DFT results

We ran r2SCAN+rVV10 on Al:Hf0.5Zr0.5O2 in the antipolar Pbca phase, 6.25 cation% Al, with compensating V_O on 1.56% of O sites (clamped to the polar phase's (111) plane at +1% biaxial strain, in its own lowest orientation, one quasi-random Hf15Zr15Al2O63 cell) and found that its effective coordination number of Al is 4.8, its mean bond length of Al is 1.906 Å, its effective coordination number of Hf is 6.8, its mean bond length of Hf is 2.137 Å, its effective coordination number of Zr is 6.6 and its mean bond length of Zr is 2.146 Å. When La,Al-codoped t-Hf0.5Zr0.5O2 (P42/nmc) with 3.12% La and 3.12% Al on the cation sublattice and 1.56% of O sites vacant for charge compensation (stress-free, one quasi-random Hf15Zr15LaAlO63 cell) is calculated with r2SCAN+rVV10 (remark: the tetragonal cell is distorted, and is tetragonal only on average), the effective coordination number of Al is 4.2, the mean bond length of Al is 1.841 Å, the effective coordination number of O is 3.3 and the mean bond length of O is 2.132 Å.